First-principles data

Compound	System	Theory	Remark	Shortest O-Al bond distance [Å]	max. O-Al bond distance [Å]	Distance from surface O to the bonded W atom of the adsorbate [Å]	d(H···A) of the H-bond accepted from O [Å]
hydroxylated α-Al2O3(0001), with 15.3 bridging OH per nm²	surface O atom (bonded to 2 Al, and to W of the adsorbate; accepting an H bond from O; level with the adsorbate-free surface's top heavy atom; one of 2 alike) beside the adsorbed product of the step O-H* + O-WF5* → (O)2WF4* + HF (earlier: WF6 binds at O-H and loses F as HF), coverage 0.73 per nm²	r2SCAN+rVV10	the product may have lower forms	1.84	2.00	1.89	2.25